{"compound": "monoclinic BiMgF₅", "space_group": "P2₁/c, No. 14", "method": "r2SCAN", "energy separation between the two highest valence bands [eV]": 0.00}
{"compound": "monoclinic C₁₁H₁₄N₂O₆S", "space_group": "P2₁, No. 4", "method": "r2SCAN+rVV10", "energy separation between the two highest valence bands [eV]": 0.00}
{"compound": "orthorhombic LiAg₅Br₂Cl₄", "space_group": "Amm2, No. 38", "method": "r2SCAN+rVV10", "energy separation between the two highest valence bands [eV]": 0.06}
{"compound": "Rb3Cd2Br3Cl4", "space_group": "Immm", "method": "r2SCAN+rVV10", "energy separation between the two highest valence bands [eV]": 0.00}